Compound  Symmetry  Method  Remark  Result
I41/amd Sn(101) on P63/mmc CuS(0001), fit 2  -  r2SCAN+rVV10  -  shortest interatomic distance across the interface 2.56 Å
t-HfO2(001)/cubic CdS(100) interface, lattice match 2  -  r2SCAN+rVV10 with HSE06 band edges  -  VBO (film relative to the substrate) -1.86 eV; CBO (film relative to the substrate) 2.34 eV
P-3m1 SrMg2Sb2(0001) on F-43m LiZnP(110)  -  r2SCAN+rVV10  -  work of separation (WoS) 0.846 J/m^2; shortest interatomic distance across the interface 2.52 Å; interface dipole -0.250 eV
InP/MgS heterostructure on a (110) In0.75Ga0.25P substrate  -  HSE06+SOC  this method failed a lab check: barrier for electrons  CBO (second layer relative to the first layer) 0.742 eV
cubic antiperovskite Sr3BiN(110)/orthorhombic antiperovskite Ba3GeO(010) interface  -  r2SCAN+rVV10 with HSE06 band edges  -  VBO (film relative to the substrate) 0.00174 eV; CBO (film relative to the substrate) 0.146 eV
Fm-3m Pt(110) on Pm-3m YbIn(110), fit 2  -  r2SCAN+rVV10  -  work of separation (WoS) 4.45 J/m^2; shortest interatomic distance across the interface 2.68 Å; Φ(film) − Φ(substrate) 1.97 eV
P63/mmc Nb2GaC(0001) on I4/mcm TiSb2(112)  -  r2SCAN+rVV10  -  work of separation (WoS) 3.48 J/m^2; shortest interatomic distance across the interface 2.77 Å; Φ(film) − Φ(substrate) 0.218 eV
Im-3m W(110) on P2/c GdTaO4(001), fit 4  -  r2SCAN+rVV10  this method failed a lab check: work of separation  work of separation (WoS) 2.06 J/m^2
monoclinic MgWO4(010)/trigonal SiO2(01-11) interface  -  r2SCAN+rVV10 with HSE06 band edges  -  VBO (film relative to the substrate) 0.502 eV; CBO (film relative to the substrate) -2.55 eV
orthorhombic perovskite YScO3(001)/orthorhombic Sb2S3(100)  -  r2SCAN+rVV10  -  work of separation (WoS) 0.476 J/m^2; shortest interatomic distance across the interface 2.14 Å; interface dipole -0.503 eV
hexagonal NaO(10-10)/rhombohedral CaCN2(01-12) interface  -  r2SCAN+rVV10 with HSE06 band edges  -  VBO (film relative to the substrate) -0.122 eV; CBO (film relative to the substrate) -0.999 eV
Sb/Ga2AsP(110)  -  r2SCAN with HSE06 band edges  this method failed a lab check: a barrier's change between two contacts on one III–V crystal; this method failed a lab check: a barrier's change between two nitrides or other such compounds on Si or Ge  electron Schottky barrier 1.02 eV; hole Schottky barrier 0.789 eV
cubic InP(110)/post-perovskite CaPtO3(110)  -  r2SCAN+rVV10  -  work of separation (WoS) 2.21 J/m^2; shortest interatomic distance across the interface 1.63 Å; interface dipole -1.40 eV
rhombohedral In2O6SnZn  R3, No. 146  G0W0 with the Wannier-Mott model (from r2SCAN)  with the binding by the Wannier-Mott model  calculated optical bandgap at the G0W0/BSE level 3.19 eV; lowest direct exciton energy (G0W0+BSE) 3.25 eV
cubic InP(111)B/hexagonal WS2(0001) interface  -  r2SCAN+rVV10 with HSE06 band edges  -  VBO (film relative to the substrate) 0.619 eV; CBO (film relative to the substrate) 0.497 eV
monoclinic Zn3Mo2O9(001)/trirutile MgSb2O6(001)  -  r2SCAN+rVV10  -  work of separation (WoS) 1.72 J/m^2; shortest interatomic distance across the interface 1.89 Å; interface dipole -0.298 eV
P63/mmc C(0001) on R-3m CsICl2(01-12), fit 3  -  r2SCAN+rVV10  this method failed a lab check: work of separation  work of separation (WoS) 0.166 J/m^2
Fd-3m MgAl2O4(110) on P-4m2 CdZnTe2(100) [zincblende (110)]  -  r2SCAN+rVV10 with HSE06 band edges  -  VBO (film relative to the substrate) -2.84 eV; CBO (film relative to the substrate) 2.90 eV
cubic HfPdSn(110)/zircon-type ZrSiO4(100), lattice match 3  -  r2SCAN+rVV10  -  work of separation (WoS) 1.85 J/m^2; shortest interatomic distance across the interface 2.05 Å; interface dipole 0.314 eV
cubic CaTe(100)/rhombohedral CuInO2(01-12)  -  r2SCAN+rVV10  -  work of separation (WoS) 0.718 J/m^2; shortest interatomic distance across the interface 2.48 Å; interface dipole -0.336 eV
I4/mmm In(101) on P-6m2 MoC(10-10), fit 4  -  r2SCAN+rVV10  -  work of separation (WoS) 1.94 J/m^2; shortest interatomic distance across the interface 2.27 Å; Φ(film) − Φ(substrate) -1.47 eV
monoclinic Sc4SiTe3  P2/c, No. 13  r2SCAN+rVV10  -  shear modulus of elasticity 42 GPa; modulus of elasticity 106 GPa
cubic SnF3(100)/half-Heusler DyNiSb(100) interface  -  r2SCAN+rVV10 with HSE06 band edges  4f levels left out  VBO (film relative to the substrate) -3.27 eV; CBO (film relative to the substrate) 0.270 eV
P63/mmc Ti(10-11) on P-31m InSiTe3(0001)  -  r2SCAN+rVV10 with HSE06 band edges  this method failed a lab check: a barrier's change between two metals on one substrate  electron Schottky barrier 0.0433 eV; hole Schottky barrier 0.830 eV